Simulation summary

Task: estimate the r2SCAN result for the (101) surface of tetragonal Ga$_3$Co$_4$Ta [I4/mmm, tetragonal] (terminated by half a plane of Ga over Co, Ga, Co and Ta).
Answer: scalar surface stress ½ Tr f (positive if tensile) 2.5 N/m